The etch step *HfBr + HBr(g) → *HfBr-Br + H (on 1 O) (HBr splitting its H-Br bond; once the site has reacted with 1 HBr) on bare monoclinic HfO2(-111) (1.31 nm² cell) was studied in RPBE//r²SCAN+rVV10 (remark: not checked against measurements; the product isn't quite the equation's; the saddle may be that of another motion), where its reverse activation barrier relative to an intermediate equals 0.55 eV.